| Compound | Space group | Case | Theory | Remark | Result |
|---|---|---|---|---|---|
| Pd2AuIn | P4/mmm | - | r2SCAN-L | - | electronic DOS in a window of about ±0.4 eV centered on the Fermi energy 0.219 states/eV per atom |
| trigonal Sc3Si5 | P31m, No. 157 | neutral silicon-on-scandium antisite, 24-atom supercell | TM | doubtful: the average over energy may be far from the value at the Fermi level itself, and can even change the other way | electronic DOS in a window of about ±0.4 eV centered on the Fermi energy 0.355 states/eV per atom |
| monoclinic Pd2Ag5 | C2/m, No. 12 | substitutional lead on the silver site (site 1 of 3), site fraction 1/20 | r2SCAN+rVV10+SOC | - | electronic DOS in a window of about ±0.4 eV centered on the Fermi energy 0.291 states/eV per atom |
| monoclinic VSnS2Se2 | Pm, No. 6 | substitutional phosphorus on the selenium site (site 1 of 4), 12.5% P doping | optPBE-vdW | - | electronic DOS in a window of about ±0.4 eV centered on the Fermi energy 0.478 states/eV per atom; degree of spin polarisation around E_F 28.65 %; net spin magnetization integrated over the cell 1.815 μ_B; largest atomic spin magnetic moment 0.897 μ_B |
| Y4As3Sb | Cmmm | neutral As vacancy (site 1 of 2), 32-atom cell | optB88-vdW | - | electronic DOS in a window of about ±0.4 eV centered on the Fermi energy 0.198 states/eV per atom |
| rhombohedral Sc2NO | R-3m, No. 166 | substitutional zirconium on the scandium site, site fraction 1/26 | GGA-PBEsol | - | electronic DOS in a window of about ±0.4 eV centered on the Fermi energy 0.259 states/eV per atom |
| hexagonal ZrCuAl | P-6m2, No. 187 | (11-20) surface, 8.4-Å-thick slab | r2SCAN+SOC | - | electronic DOS in a window of about ±0.4 eV centered on the Fermi energy 0.804 states/eV per atom |
| monoclinic Pt3Cu8 | C2/m, No. 12 | neutral copper-on-platinum antisite (next to 11 Cu and 1 Pt), 33-atom supercell | GGA-PBEsol | - | electronic DOS in a window of about ±0.4 eV centered on the Fermi energy 0.354 states/eV per atom |
| cubic Hf2Ir | Fd-3m, No. 227 | - | GGA-PBEsol | - | electronic DOS in a window of about ±0.4 eV centered on the Fermi energy 0.883 states/eV per atom; Hill shear modulus 46.29 GPa; Young's modulus (Voigt–Reuss–Hill average) 127.1 GPa; elastic stiffness constant C11 229.0 GPa; elastic stiffness constant C12 136.3 GPa; elastic stiffness constant C44 46.25 GPa |
| ZrCuGaGe | P4/nmm | Zn substituting for Cu, 1 in 8 | LDA | - | electronic DOS in a window of about ±0.4 eV centered on the Fermi energy 0.493 states/eV per atom |
| ZrFeCo4 | F-43m | neutral Fe vacancy, 24-atom cell | r²SCAN | - | electronic DOS in a window of about ±0.4 eV centered on the Fermi energy 0.949 states/eV per atom; degree of spin polarisation around E_F -60.23 %; net spin magnetization integrated over the cell 31.37 μ_B; largest atomic spin magnetic moment 3.140 μ_B |
| cubic V7Rh | Im-3m, No. 229 | substitutional platinum on the rhodium site, site fraction 1/4 | TM | - | electronic DOS in a window of about ±0.4 eV centered on the Fermi energy 1.225 states/eV per atom |